learned potential, on a structure that it relaxed and DFT didn't run on Nb3MnO6 [C2/m], (11-1) surface, slab: large finished: adsorption energy of OH by a learned potential, on a structure that it relaxed and DFT didn't = -1.30 eV, adsorption energy of OOH by a learned potential, on a structure that it relaxed and DFT didn't = 1.97 eV, adsorption energy of OH less that of OOH by a learned potential, on a structure that it relaxed and DFT didn't = -3.268 eV
learned potential, on a structure that it relaxed and DFT didn't run on Mo6NaSe8 [R-3], (10-11) surface, slab: large finished: adsorption energy of OH by a learned potential, on a structure that it relaxed and DFT didn't = -0.071 eV
learned potential, on a structure that it relaxed and DFT didn't run on CeTe2I2 [C2/m], (001) surface, slab: large finished: adsorption energy of OH by a learned potential, on a structure that it relaxed and DFT didn't = 1.12 eV, adsorption energy of OOH by a learned potential, on a structure that it relaxed and DFT didn't = 4.79 eV, adsorption energy of OH less that of OOH by a learned potential, on a structure that it relaxed and DFT didn't = -3.678 eV
learned potential, on a structure that it relaxed and DFT didn't run on Au2GaTe3 [Cc], (101) surface finished: adsorption energy of OH by a learned potential, on a structure that it relaxed and DFT didn't = 0.25 eV